Computed values

Within r²SCAN, a neutral Ta-site vacancy in RhRu₂Ta in P4/mmm (32 atoms/cell) is found to have a density of states within about 0.4 eV of the Fermi level of 1.011 states/eV per atom. Within HISS, Pd5In6 in C2/m is found to have a density of states within about 0.4 eV of the Fermi level of 0.265 states/eV per atom. A Bi-on-Si substitution (next to 4 C) in Si₂C in I4̄m2 (on 1 of 20 sublattice sites) was studied in r2SCAN+SOC, where its density of states within about 0.4 eV of the Fermi level equals 0.183 states/eV per atom. A Cd-on-In substitution in In₂ZnAg₉ in P4/mmm (on 1 of 4 sublattice sites) was studied in r²SCAN, where its density of states within about 0.4 eV of the Fermi level equals 0.284 states/eV per atom. A N-on-C substitution in Sc₈C₃Se₃O in R3̄m (on 1 of 6 sublattice sites) was studied in HISS, where its density of states within about 0.4 eV of the Fermi level equals 0.297 states/eV per atom. Within mBEEF, IrGe₂ in Fm3̄m is found to have a density of states within about 0.4 eV of the Fermi level of 0.422 states/eV per atom. Ag₁₂Sr₂Ba in Fmmm was studied in GAM, where its density of states within about 0.4 eV of the Fermi level equals 0.364 states/eV per atom. Mo₅WTa₆ in C2/m was studied in HSE12s, where its density of states within about 0.4 eV of the Fermi level equals 0.671 states/eV per atom. Within HSE, a Cd-on-Al substitution in Heusler AlCu₂Ti (on 1 of 8 sublattice sites) is found to have a density of states within about 0.4 eV of the Fermi level of 0.309 states/eV per atom. MgSr₈ in I4/mmm was studied in AM05, where its density of states within about 0.4 eV of the Fermi level equals 1.064 states/eV per atom. Pd4SiP in I41/amd was studied in GGA-PBEsol, where its density of states within about 0.4 eV of the Fermi level equals 0.567 states/eV per atom. A neutral Te-site vacancy in Ti₃Te₂ in I4/mmm (45 atoms/cell) was studied in rVV10, where its density of states within about 0.4 eV of the Fermi level equals 0.980 states/eV per atom.